Calculated properties

Within HSE, a complex of titanium at the hafnium position and yttrium at the hafnium position (Ti_Hf–Y_Hf) in monoclinic hafnium dioxide in P21/c (charge 0, spin 1/2, about C1 symmetry, nucleus: Hf with 7 O at 2.00 to 2.30 Å, 2.17 Å from the atom with the most spin) (remark: a lower, rearranged state exists) is found to have a net unpaired spin inside the atomic Voronoi polyhedron of -0.014 electrons, a s contribution to the site's PAW-sphere spin magnetisation of -0.001 electrons, a p-orbital spin population in the atom's PAW sphere of -0.001 electrons and a N_d↑ − N_d↓ in the atom's PAW sphere of -0.013 electrons.
A complex of sodium at the magnesium position and hydrogen in an interstitial position (Na_Mg–H_i) in magnesia (MgO) in Fm-3m (charge 0, Cs symmetry, local vibrational mode: the 3rd highest of 3, a bend or wag of H across its bond to O) was studied in RPBE at r²SCAN's lattice, where its harmonic wavenumber ν̃ equals 933 1/cm.
Indium at the carbon position (In_C) in Ti2AlC in P63/mmc was studied in PBEsol on r²SCAN geometries (remark: not checked against measurements), where its solution energy of In relative to bulk In and diamond equals 7.67 eV.
Within LAK on r²SCAN geometries, an O atom (bonded to 1 In and 2 Ga; 2.85 Å from the defect) (the lower in coupling of 2 such) at an O vacancy holding two H (charge +2; as one H on metal and a hydroxyl; the missing O was bonded to 3 Ga; nearest metals Ga at 1.9 Å, Ga at 1.9 Å, Ga at 3.1 Å, Ga at 3.8 Å and Ga at 3.9 Å) in amorphous In-Ga oxide (In:Ga = 1:5) (remark: such values missed their lab check; a learned potential made the glass) is found to have a C_Q(¹⁷O) of 4.57 MHz.
Within rev-vdW-DF2, an ordered monolayer of the phosphonic acid C18H39O3P (R-PO(OH)2 → RPO3H* + ½ H2, R = octadecyl) on pristine (0001) facet of Ru (1-molecule cell, 3.17 molecules/nm²) (remark: this kind of calculation missed its lab check; such tilts were far too large) is found to have a tilt angle of the tails relative to the surface normal of 58 °.
Within r²SCAN+rVV10, the band of the O-H stretch of hydrogen-bonded OH bonded to Si (the lower in wavenumber of 2 such; one mode per cell) at the reacting site after the step O-SiMe3* + SiH2(NEt2)2 → O-SiH2(NEt2)* + SiMe3(NEt2) (earlier: SiMe3(NMe2) binds at O-H and loses NMe2 as HNMe2) on α-cristobalite SiO2(101) with a single-silanol density of 4.9 nm⁻² (1.6 nm² supercell) (remark: such values missed their lab check in r2SCAN+rVV10; the product may have lower forms) is found to have a band position (harmonic approximation) of 2960 1/cm and a harmonic vibrational frequency upon H-to-D isotopic substitution of 2168 1/cm.
Within RPBE//rev-vdW-DF2, *(CH3)2NNH2 → *CH3N(CH2)NH2 + *H on NH*-precovered Mo(110), 10.7 NH* nm⁻² (1.12 nm² surface supercell) is found to have a forward activation barrier from the adsorbed reactant of 1.80 eV and an apparent activation energy relative to the gas-phase reactant of 1.80 eV.
diffusion of the pair of substitutional Zn and a vacancy on Si sites along the (131) twin boundary in C54 TiSi2 (axes ordered a < b < c) was studied in r²SCAN (remark: not checked against measurements), where its barrier height for diffusive migration along [10-1] equals 1.46 eV, its E_a for in-plane migration perpendicular to [10-1] equals 1.78 eV, its migration barrier along the easiest direction, referenced to bulk equals 0.59 eV and its migration barrier in the easiest direction minus the bulk's, plus the segregation energy equals -1.02 eV.
Within a mean-field microkinetic model on r²SCAN+rVV10//rev-vdW-DF2 (worse than guessing on published processes), W(110) surface under thermal ALD of W with WCl5, NH3 and H2 supplied in turn (doses: 10 Pa for 2 s then 100 Pa for 10 s then 100 Pa for 10 s, with 5 s purges) (remark: this model missed its lab check; depends on steps whose barriers are unknown; saturation is unsure, as dense layers rebuild the surface; no growth of W; that may be false, as this functional puts deposition too far uphill) is found to have a net W loading per cycle at T = 100 °C of 0.00 atoms/nm², a net W loading per cycle at T = 200 °C of 0.00 atoms/nm², a net W loading per cycle at T = 300 °C of 0.00 atoms/nm² and a net W loading per cycle at T = 400 °C of 0.15 atoms/nm².
Vanadium at the silicon position in sinoite (disilicon dinitride oxide) (lowest formation energy configuration for each q) was studied in HSE (remark: not checked against measurements), where its defect relaxation volume in charge state -1 at E_F = E_VBM equals 12.1 Å3 and its charge-state -1 relaxation volume, Fermi level pinned to the conduction band edge equals 2.8 Å3.
Within r²SCAN, Ga on Al's site next to interstitial H in theta-Al2O3 in C2/m (charge -1, C1 symmetry, local vibrational mode: the 2nd highest of 3) is found to have a harmonic frequency shift on replacing the defect's hydrogen with deuterium of -512.3 1/cm and a harmonic H/D frequency ratio with the defect's H replaced by D of 1.393.
Within rev-vdW-DF2//r²SCAN+rVV10, the etch step *GaBr + HBr(g) → *GaBr-Br + H (on 1 P), where Br is shared with Ga (HBr splitting its H-Br bond; once the site has reacted with 1 HBr) on bare GaP(110) surface (surface unit cell of 1.25 nm²) (remark: not checked against measurements) is found to have an adsorption energy of the unreacted molecule (negative = exothermic) of -0.73 eV.